We ran r2SCAN+rVV10 on a top Al atom (originally bonded to 3 O and 3 F) carrying 3 NMe2 (the surface has 3 F fewer) on fluorinated α-Al2O3(0001), θ(F) = 15.3 nm⁻² (A = 1.37 nm² per surface cell) and found that its atoms-in-molecules (AIM) Bader charge of Al is 2.52 e, its sum of the Bader charges of the ligands is -2.40 e, its outward displacement of the Al atom is 2.69 angstrom, its shortest surface bond of the Al atom is 1.86 angstrom and its no. of Al-surface bonds left is 1.